Within LAK on r2SCAN geometries, an O atom (neighbours Ga at 1.80 Å (which has 3 O), In at 2.16 Å (5 O), In at 2.18 Å (6 O); 2.92 Å from the defect) at an O vacancy (charge +1; the missing O was bonded to 2 In and 1 Ga; nearest metals Ga at 1.7 Å, In at 1.9 Å, In at 2.4 Å, Zn at 3.2 Å and Zn at 3.3 Å) in melt-quenched amorphous InGaZnO4 (quench rate 3 K/ps) (remark: not checked against measurements; a learned potential made the glass; this form is never the stable one in HSE06) is found to have a contact hyperfine parameter for O-17 of -40.1 MHz, a principal ¹⁷O hyperfine coupling constant of smallest magnitude of -27.8 MHz, an intermediate-magnitude ¹⁷O A-tensor principal component of -27.9 MHz and a principal value of A(¹⁷O) with the largest magnitude of -64.5 MHz.